Simulation summary

[B3LYP-D4/C-PCM with no outer waters] aqueous-phase [Co(C3H4N2)(H2O)5]2+, octahedral, quartet, ligand bound by 1 ring N, protonated at ring N; ligand, in any protonation state: imidazole: Co–N(ring) bond length = 2.065 Å, r_min(Co–O_water) = 2.133 Å, largest Co–Ow bond distance = 2.155 Å